HSE06 gives ordered La2Sc2Se0.5S0.5 (C2/m) a N(E) within ~0.2 eV of EF of 1.365 states/eV per atom.
r2SCAN+D3(BJ) predicts that alpha-magnesium chloride (R-3m) ([1-100], [11-20] shear strain component = +5.4%) has a wavenumber of the lowest-lying optical phonon at the Brillouin zone centre (negative if imaginary) of 155.8 1/cm.
HSE06 gives Y2GeS (R-3m) a single-crystal elastic constant C13 of 46.42 GPa, a single-crystal elastic constant C33 of 126.9 GPa, a single-crystal elastic constant C44 of 62.87 GPa, a ν (Hill average) of 0.233, an isotropic aggregate VP of 5.203 km/s and a transverse acoustic velocity vT in polycrystalline form of 3.068 km/s.
LDA predicts that CaSnTe2 (P4/mmm) (under biaxial strain of -4.5% in the (001) plane) has a strain energy per atom of 60.16 meV atom⁻¹ and an average in-plane normal stress (+ tensile, − compressive) of -7.930 GPa.
r2SCAN predicts that monocalcium aluminate (CaAl2O4) (Cmcm) has a formation enthalpy of -3.24 eV per atom. Measurements on CaAl2O4 (P21/c) find a formation enthalpy of -2327 kJ/mol (298 K).
LDA predicts that ordered In0.6Al0.4Sb0.4As0.6 (R3m) (+2% strain along the [1-100] axis, no transverse cell relaxation) has a calculated energy band gap of 0.00 eV.
r2SCAN gives Ca3SnF2 (Cmcm) (under biaxial strain of +1.6% in the (001) plane) a strain energy per atom of 2.846 meV atom⁻¹ and an average in-plane normal stress (+ tensile, − compressive) of 1.223 GPa.
r2SCANh predicts that SnHgZn3S3Te2 (Cm) has a calculated energy band gap of 1.66 eV.
TPSS predicts that Sc2AsSe (P4/mmm) has a mean atomic volume of 20.4 Å^3/atom.
r2SCAN+D3(BJ)-ATM predicts that WTiZrSnS8 (P-1) has a mean atomic volume of 21.6 Å^3/atom.
WC predicts that LiScNiSn (F-43m) has a mh* (harmonic average over directions) of 0.385 m_0.
r2SCAN gives ScZrV2Bi2 (I4mm) a wavenumber of the lowest-lying optical phonon at the Brillouin zone centre (negative if imaginary) of 73.70 1/cm.
r2SCAN predicts that TaCuAl4 (P4/mmm) has a density of 5.480 g/cm3, an average nearest-neighbor distance of 2.524 Å, a unit-cell parameter a of 3.969 Å, a cell length c of 6.778 Å and a mean Ta-site bond distance (CN = 8) of 2.750 Å.
r2SCAN predicts that ZrNiCuSi2 (I-4m2) (+2.4% uniaxial strain along [100]) has a calculated energy band gap of 0.00 eV.
r2SCAN predicts that BaIn2S2Se2 (Cccm) has a formation enthalpy of -1.30 eV per atom.
HSE06 predicts that Cs2TlCl3 (Immm) (-0.75% biaxial strain in the (001) plane) (remark: without LO-TO splitting) has a highest Γ-point phonon frequency of 123 1/cm.